Relaxed structures from a DFT study of P on As's site at the Ga core of the 90° Shockley partial in GaAs (F-43m)

They can include metastable forms and reference structures, such as a clean host or a free molecule. Learned potentials proposed many of the starting structures, and made any amorphous part.

The defect in the dipole's cell (As287Ga288P), relaxed in r2SCAN:
576
Lattice="19.6274 -19.6999 0.0151 21.968 19.6999 -0.0305 0 0 16.0337" pbc="T T T"
Ga 22.723 -15.997 0.009
As 15.68 -13.528 0.009
As 22.624 -13.54 0.006
Ga 18.003 -12.708 0.01
As 10.981 -10.246 0.021
As 17.97 -10.248 0.007
Ga 20.291 -9.434 0.005
As 20.326 -6.975 0.006
As 27.202 -6.993 -0.001
Ga 22.643 -6.153 0.002
Ga 29.505 -6.204 0.018
Ga 8.596 -6.112 0.015
Ga 15.705 -6.137 0
As 8.504 -3.657 0.015
As 22.765 -3.693 0.001
As 29.562 -3.745 0.012
Ga 3.81 -2.865 0.013
Ga 18.192 -2.867 0.001
Ga 25.084 -2.864 -0.007
As 18.526 -0.423 0.006
Ga 1.103 0.416 0.018
As 35.445 2.829 0.002
As 21.139 2.87 -0.003
As 14.35 2.99 -0.004
Ga 16.633 3.743 0.002
Ga 23.469 3.708 -0.006
Ga 37.757 3.714 -0.014
As 30.601 6.109 0.03
As 16.707 6.18 0.006
As 23.58 6.163 -0.002
Ga 19 6.987 -0.002
Ga 25.91 6.978 0.001
Ga 32.939 6.965 -0.001
As 12.133 9.405 -0.013
As 19.022 9.435 0.003
As 25.947 9.439 -0.002
Ga 14.428 10.201 0.026
Ga 21.318 10.263 -0.007
Ga 28.272 10.265 0.009
As 21.28 12.719 -0.01
As 28.247 12.728 -0.007
Ga 16.686 13.462 -0.01
Ga 23.583 13.544 -0.013
As 23.473 15.999 -0.023
Ga 18.848 16.799 -0.022
As 3.444 -0.415 0.074
Ga 7.908 0.393 0.055
Ga 30.586 3.624 0.085
As 14.403 12.641 0.068
Ga 31.871 -3.017 0.215
Ga 13.874 0.609 0.288
As 32.428 -0.626 0.723
Ga 11.644 0.581 1.376
As 34.722 -0.616 1.741
Ga 12.179 -6.035 1.948
As 12.246 -3.549 1.851
As 28.79 -0.475 1.948
Ga 24.325 0.427 1.933
As 10.967 2.918 1.907
Ga 8.704 7.005 1.945
As 16.981 -16.814 2.01
Ga 19.287 -15.984 2.014
As 19.171 -13.532 2.011
As 26.046 -13.511 1.989
Ga 14.473 -12.739 2.015
Ga 21.477 -12.715 2.009
As 14.467 -10.257 2.008
As 21.441 -10.26 2.006
As 28.306 -10.262 1.988
Ga 30.615 -9.512 2.001
Ga 9.818 -9.381 2.029
Ga 16.803 -9.431 2.014
Ga 23.743 -9.435 2.006
As 30.605 -7.084 2.008
As 16.843 -6.963 2.018
As 23.77 -6.982 2.005
As 9.831 -6.888 2.015
Ga 19.18 -6.152 2.012
Ga 26.075 -6.176 2.001
As 5.026 -3.668 2.025
As 19.308 -3.692 2.017
As 26.167 -3.719 1.998
Ga 35.105 -3.036 2.007
Ga 21.644 -2.858 2.002
Ga 28.47 -2.933 2.013
Ga 14.691 -2.809 1.976
As 21.971 -0.409 1.985
Ga 17.494 0.409 2.04
Ga 39.271 0.432 1.97
As 4.238 2.872 1.998
As 17.713 2.866 2.005
As 24.636 2.874 1.987
Ga 34.155 3.578 2.007
Ga 6.495 3.748 1.962
Ga 20.016 3.697 2.004
Ga 27.008 3.673 1.997
Ga 13.206 3.814 1.974
As 27.088 6.143 2
As 34.101 6.079 1.994
As 13.268 6.233 2.002
As 20.126 6.152 2.003
Ga 29.436 6.95 2.04
Ga 15.572 6.979 2.011
Ga 22.433 6.987 2.002
As 15.58 9.416 2.026
As 22.471 9.445 2.001
As 29.464 9.438 2.013
Ga 17.869 10.238 2.008
Ga 24.786 10.273 2
As 17.83 12.686 2.006
As 24.761 12.734 1.994
Ga 20.115 13.523 1.995
Ga 27.08 13.573 2
As 20.003 15.977 1.982
Ga 22.284 16.817 1.979
As 21.956 19.273 1.983
Ga 32.89 -6.305 2.115
Ga 7.347 -2.789 2.063
As 15.203 -0.402 2.074
Ga 4.642 0.423 2.061
As 31.708 2.775 2.137
As 32.854 -3.873 2.239
As 7.023 -0.339 2.195
Ga 31.033 0.399 2.453
P 11.769 -0.357 3.641
Ga 11.226 -2.68 3.904
As 38.074 -0.429 3.913
Ga 27.645 0.407 3.903
Ga 35.691 0.417 3.879
Ga 9.859 3.802 3.929
As 9.846 6.232 3.943
As 20.439 -16.823 4.016
Ga 22.732 -15.995 4.019
As 15.677 -13.54 4.014
As 22.619 -13.545 4.013
Ga 18.001 -12.717 4.013
Ga 24.911 -12.724 4.007
As 10.982 -10.256 4.025
As 17.973 -10.258 4.012
As 24.866 -10.278 4.008
Ga 27.161 -9.482 3.998
Ga 13.306 -9.382 4.004
Ga 20.292 -9.441 4.011
As 20.329 -6.983 4.01
As 27.159 -7.047 4.005
As 13.327 -6.892 3.981
Ga 29.467 -6.337 4.011
Ga 22.642 -6.155 4.007
Ga 15.685 -6.106 4.021
Ga 8.683 -5.98 4.024
As 29.46 -3.92 4.001
As 36.236 -3.768 4.031
As 22.761 -3.699 4.003
As 15.781 -3.642 4.031
As 8.72 -3.467 4.026
Ga 3.785 -2.876 4.017
Ga 25.075 -2.876 3.998
Ga 18.163 -2.85 4.018
As 3.442 -0.422 4.016
As 25.346 -0.422 3.973
Ga 1.126 0.422 3.993
Ga 13.999 0.375 4.045
Ga 20.872 0.421 4.024
As 28.148 2.831 4.024
As 14.275 2.853 3.957
As 21.154 2.872 4.004
As 35.415 2.86 3.995
As 7.578 2.993 3.991
Ga 16.571 3.672 4.002
Ga 23.485 3.705 3.996
Ga 37.754 3.702 3.977
As 16.676 6.13 4.012
As 23.596 6.167 4
Ga 12.136 7.014 4.004
Ga 18.976 6.956 4.006
Ga 25.926 6.993 4.001
Ga 32.941 6.95 4.007
As 12.129 9.441 4.01
As 19.009 9.41 4.007
As 25.972 9.463 4
Ga 14.438 10.191 4.038
Ga 21.306 10.249 4.004
Ga 28.304 10.311 4.009
As 21.271 12.705 3.999
As 28.314 12.797 3.997
Ga 16.687 13.48 4.018
Ga 23.572 13.533 3.995
As 23.455 15.987 3.985
Ga 18.85 16.819 3.979
As 18.524 -0.407 4.079
Ga 30.569 3.615 4.132
As 30.596 6.102 4.072
As 14.422 12.621 4.078
Ga 31.669 -3.044 4.243
Ga 8.084 0.601 4.269
As 31.153 -0.639 4.77
Ga 10.344 0.574 5.267
As 28.85 -0.622 5.762
As 34.776 -0.479 5.926
Ga 39.25 0.421 5.927
As 10.944 2.903 5.898
As 16.959 -16.823 6.015
Ga 19.273 -15.996 6.019
As 19.161 -13.54 6.021
As 26.045 -13.507 6.024
Ga 14.509 -12.697 6.018
Ga 21.471 -12.724 6.02
As 21.432 -10.268 6.018
As 28.309 -10.263 6.003
As 14.486 -10.229 6.004
Ga 30.61 -9.487 6.03
Ga 9.819 -9.384 6.028
Ga 16.819 -9.422 6.015
Ga 23.734 -9.446 6.01
As 30.603 -7.056 6.039
As 16.857 -6.963 6.01
As 23.756 -6.995 6.013
As 9.83 -6.892 6.025
Ga 19.19 -6.152 6.013
Ga 26.06 -6.205 6.011
Ga 12.175 -6.038 5.998
As 26.127 -3.758 6.011
As 5.005 -3.695 6.011
As 19.319 -3.697 6.01
As 12.231 -3.547 5.997
Ga 28.425 -3.028 5.986
Ga 21.654 -2.864 6.01
Ga 35.078 -2.944 6.017
Ga 7.313 -2.804 6.005
As 21.987 -0.417 6.019
Ga 4.478 0.416 6.049
Ga 24.305 0.439 5.998
As 4.234 2.877 6.011
As 17.692 2.863 6.012
As 24.619 2.884 6.008
Ga 13.229 3.708 5.968
Ga 20.01 3.686 6.004
Ga 26.975 3.702 6.001
Ga 34.234 3.694 6.037
Ga 6.499 3.752 6.017
As 20.121 6.146 6.009
As 13.256 6.158 5.99
As 27.077 6.163 6.013
As 34.155 6.157 6.01
Ga 8.709 6.999 5.965
Ga 15.553 6.954 6.017
Ga 22.432 6.977 6.004
Ga 29.421 6.979 6.048
As 15.574 9.397 6.038
As 22.469 9.435 6.006
As 29.458 9.456 6.021
Ga 17.867 10.218 6.011
Ga 24.784 10.26 6.003
As 17.838 12.665 6.01
As 24.753 12.719 5.997
Ga 20.116 13.529 6.001
Ga 27.069 13.552 5.994
As 20.005 15.987 5.988
Ga 22.288 16.826 5.988
As 21.975 19.286 5.964
Ga 32.898 -6.293 6.092
Ga 14.643 -2.78 6.059
As 6.762 -0.394 6.082
Ga 17.313 0.419 6.067
As 32.866 -3.858 6.172
As 14.915 -0.331 6.191
As 31.908 2.827 6.151
Ga 32.549 0.444 6.459
As 10.214 -0.383 7.606
Ga 10.818 -2.767 7.91
As 25.505 -0.421 7.939
Ga 27.897 0.419 7.898
Ga 35.929 0.393 7.882
Ga 9.875 3.757 7.919
As 20.432 -16.825 8.025
Ga 22.724 -15.997 8.026
As 15.68 -13.528 8.026
As 22.624 -13.54 8.023
Ga 18.003 -12.708 8.027
Ga 24.907 -12.683 8.016
As 10.981 -10.245 8.036
As 17.97 -10.248 8.024
As 24.879 -10.238 8.017
Ga 13.314 -9.406 8.011
Ga 20.291 -9.434 8.023
Ga 27.183 -9.441 8.006
As 20.326 -6.975 8.023
As 27.202 -6.992 8.017
As 13.353 -6.932 7.984
Ga 22.643 -6.153 8.02
Ga 29.505 -6.204 8.036
Ga 8.598 -6.109 8.031
Ga 15.705 -6.137 8.016
As 36.227 -3.795 8.004
As 8.507 -3.654 8.029
As 15.834 -3.682 8.013
As 22.765 -3.692 8.019
As 29.562 -3.745 8.029
Ga 3.813 -2.863 8.028
Ga 18.192 -2.867 8.018
Ga 25.084 -2.864 8.011
As 18.526 -0.422 8.014
As 38.225 -0.435 7.964
Ga 1.11 0.416 8.035
Ga 20.848 0.422 7.999
As 35.445 2.829 8.019
As 7.629 2.876 7.997
As 21.139 2.871 8.013
As 28.184 2.859 7.983
As 14.358 2.997 8.007
Ga 16.639 3.748 8.017
Ga 23.47 3.709 8.01
Ga 37.757 3.714 8.003
As 30.601 6.11 8.046
As 9.843 6.194 7.958
As 16.71 6.184 8.022
As 23.581 6.164 8.014
Ga 12.138 6.974 7.992
Ga 19.003 6.99 8.015
Ga 25.91 6.979 8.018
Ga 32.939 6.965 8.015
As 12.133 9.406 8.004
As 19.023 9.437 8.019
As 25.947 9.44 8.014
Ga 14.428 10.201 8.042
Ga 21.32 10.265 8.01
Ga 28.273 10.266 8.026
As 21.281 12.72 8.006
As 28.248 12.73 8.009
Ga 16.687 13.462 8.007
Ga 23.584 13.545 8.003
As 23.475 16.001 7.993
Ga 18.848 16.799 7.995
As 3.454 -0.413 8.089
Ga 7.923 0.398 8.062
Ga 30.585 3.624 8.101
As 14.403 12.641 8.085
Ga 31.871 -3.017 8.232
Ga 13.889 0.615 8.289
As 32.428 -0.626 8.74
Ga 11.644 0.605 9.314
As 34.722 -0.616 9.758
As 12.242 -3.564 9.866
Ga 24.323 0.427 9.949
As 10.969 2.925 9.911
As 16.982 -16.814 10.027
Ga 19.288 -15.984 10.031
As 19.171 -13.532 10.028
As 26.047 -13.51 10.005
Ga 14.472 -12.738 10.031
Ga 21.478 -12.715 10.026
As 14.466 -10.255 10.023
As 21.441 -10.26 10.024
As 28.307 -10.265 10.004
Ga 30.615 -9.513 10.018
Ga 9.817 -9.384 10.045
Ga 16.802 -9.43 10.03
Ga 23.743 -9.435 10.024
As 30.606 -7.085 10.025
As 16.841 -6.962 10.035
As 23.77 -6.982 10.023
As 9.829 -6.893 10.031
Ga 19.178 -6.151 10.029
Ga 26.075 -6.177 10.019
Ga 12.179 -6.045 9.958
As 5.027 -3.667 10.041
As 19.307 -3.691 10.034
As 26.167 -3.719 10.015
Ga 35.105 -3.035 10.024
Ga 21.643 -2.857 10.019
Ga 28.47 -2.933 10.03
Ga 14.685 -2.808 9.996
As 28.789 -0.475 9.966
As 21.967 -0.409 10.001
Ga 17.5 0.41 10.05
Ga 39.273 0.433 9.986
As 4.24 2.87 10.014
As 17.715 2.868 10.022
As 24.634 2.874 10.004
Ga 34.155 3.579 10.024
Ga 6.495 3.749 9.977
Ga 20.017 3.698 10.021
Ga 27.007 3.672 10.014
Ga 13.211 3.815 9.986
As 27.087 6.142 10.016
As 34.101 6.079 10.01
As 13.27 6.234 10.018
As 20.127 6.153 10.02
Ga 8.706 7.002 9.959
Ga 15.573 6.981 10.027
Ga 22.434 6.988 10.019
As 15.581 9.417 10.042
As 22.472 9.446 10.017
As 29.463 9.435 10.03
Ga 17.87 10.239 10.024
Ga 24.786 10.274 10.017
As 17.831 12.687 10.023
As 24.762 12.734 10.011
Ga 20.116 13.524 10.012
Ga 27.08 13.573 10.016
As 20.005 15.977 9.999
Ga 22.285 16.817 9.995
As 21.959 19.274 9.999
Ga 32.89 -6.306 10.131
Ga 7.349 -2.79 10.076
As 15.211 -0.4 10.08
Ga 4.657 0.423 10.077
Ga 29.435 6.948 10.056
As 7.045 -0.336 10.212
As 31.707 2.775 10.154
As 32.854 -3.873 10.256
Ga 31.033 0.399 10.47
As 11.75 -0.36 11.65
Ga 11.192 -2.749 11.928
As 38.075 -0.429 11.928
Ga 27.643 0.406 11.92
Ga 35.692 0.417 11.895
Ga 9.859 3.796 11.941
As 20.441 -16.824 12.033
Ga 22.733 -15.996 12.036
As 15.676 -13.538 12.031
As 22.62 -13.546 12.03
Ga 18.001 -12.716 12.03
Ga 24.912 -12.725 12.024
As 10.982 -10.257 12.042
As 17.972 -10.258 12.029
As 24.867 -10.278 12.025
Ga 27.163 -9.485 12.015
Ga 13.305 -9.382 12.021
Ga 20.292 -9.44 12.028
As 20.328 -6.983 12.027
As 27.159 -7.049 12.022
As 13.324 -6.894 11.998
Ga 29.467 -6.337 12.028
Ga 22.641 -6.154 12.024
Ga 15.682 -6.107 12.037
Ga 8.674 -5.999 12.042
As 29.46 -3.921 12.018
As 36.236 -3.768 12.047
As 22.761 -3.698 12.02
As 15.778 -3.641 12.048
As 8.7 -3.493 12.045
Ga 3.786 -2.876 12.033
Ga 25.074 -2.876 12.015
Ga 18.161 -2.848 12.035
As 3.448 -0.421 12.029
As 25.344 -0.422 11.99
Ga 1.13 0.421 12.008
Ga 20.869 0.421 12.041
As 28.147 2.83 12.041
As 14.283 2.866 11.974
As 21.152 2.872 12.021
As 35.415 2.86 12.012
As 7.576 2.993 12.007
Ga 16.578 3.681 12.019
Ga 23.483 3.704 12.013
Ga 37.754 3.703 11.993
As 16.68 6.136 12.029
As 9.847 6.228 11.958
As 23.594 6.165 12.017
Ga 32.94 6.95 12.024
Ga 12.137 7.012 12.02
Ga 18.979 6.96 12.023
Ga 25.924 6.99 12.018
As 12.129 9.44 12.026
As 19.01 9.412 12.023
As 25.969 9.46 12.017
Ga 21.307 10.25 12.021
Ga 28.3 10.304 12.025
As 21.271 12.706 12.016
As 28.307 12.788 12.014
Ga 16.687 13.48 12.035
Ga 23.573 13.533 12.012
As 23.456 15.987 12.002
Ga 18.85 16.819 11.996
As 18.52 -0.405 12.096
Ga 14.049 0.393 12.066
Ga 30.568 3.615 12.149
As 30.596 6.101 12.089
Ga 14.438 10.191 12.055
As 14.422 12.621 12.095
Ga 31.668 -3.045 12.259
Ga 8.076 0.604 12.309
As 31.153 -0.639 12.787
Ga 10.313 0.597 13.359
As 28.849 -0.623 13.779
As 34.776 -0.479 13.943
Ga 39.25 0.421 13.942
As 10.941 2.921 13.924
As 16.959 -16.823 14.031
Ga 19.273 -15.996 14.035
As 19.161 -13.54 14.037
As 26.045 -13.508 14.042
Ga 14.509 -12.696 14.035
Ga 21.471 -12.724 14.036
As 21.432 -10.268 14.034
As 28.31 -10.267 14.02
As 14.484 -10.228 14.023
Ga 30.61 -9.488 14.047
Ga 9.817 -9.389 14.045
Ga 16.818 -9.421 14.031
Ga 23.734 -9.446 14.027
As 16.855 -6.963 14.026
As 23.756 -6.996 14.03
As 9.828 -6.899 14.044
Ga 19.189 -6.151 14.03
Ga 26.061 -6.206 14.027
Ga 12.175 -6.048 14.023
As 26.127 -3.759 14.028
As 4.999 -3.699 14.03
As 19.318 -3.696 14.026
As 12.228 -3.562 14.021
Ga 28.425 -3.028 14.003
Ga 21.653 -2.864 14.027
Ga 35.078 -2.944 14.034
Ga 7.307 -2.813 14.028
As 21.984 -0.417 14.037
Ga 24.303 0.439 14.016
As 4.234 2.875 14.029
As 17.691 2.863 14.03
As 24.618 2.884 14.026
Ga 13.231 3.708 13.989
Ga 20.009 3.686 14.022
Ga 26.974 3.701 14.018
Ga 6.5 3.752 14.035
As 20.121 6.145 14.026
As 13.257 6.158 14.009
As 27.076 6.162 14.03
As 34.154 6.157 14.027
Ga 8.711 6.993 13.982
Ga 15.553 6.955 14.035
Ga 22.432 6.976 14.021
As 22.468 9.434 14.023
As 29.457 9.453 14.038
Ga 17.867 10.218 14.028
Ga 24.782 10.258 14.021
As 17.838 12.665 14.027
As 24.751 12.717 14.015
Ga 20.116 13.529 14.018
Ga 27.066 13.548 14.012
As 20.005 15.987 14.005
Ga 22.288 16.826 14.005
As 21.975 19.286 13.978
As 30.603 -7.057 14.056
Ga 32.898 -6.294 14.109
Ga 14.639 -2.779 14.074
As 6.75 -0.404 14.109
Ga 4.47 0.413 14.069
Ga 17.315 0.418 14.092
Ga 34.234 3.694 14.054
Ga 29.42 6.976 14.065
As 15.574 9.397 14.055
As 32.866 -3.859 14.189
As 14.919 -0.33 14.222
As 31.907 2.827 14.168
Ga 32.549 0.444 14.476
As 10.208 -0.38 15.681
Ga 10.814 -2.769 15.928
Ga 27.898 0.419 15.915
Ga 35.929 0.393 15.898
Ga 9.874 3.756 15.949
As 20.431 -16.825 16.042
Ga 24.907 -12.683 16.034
As 24.879 -10.239 16.033
Ga 13.314 -9.407 16.032
Ga 27.183 -9.442 16.022
As 13.353 -6.932 16.01
As 36.227 -3.795 16.021
As 15.835 -3.683 16.026
As 25.505 -0.421 15.956
As 38.225 -0.436 15.98
Ga 20.848 0.422 16.02
As 7.628 2.874 16.016
As 28.184 2.859 15.999
As 9.842 6.193 15.982
Ga 12.137 6.974 16.01
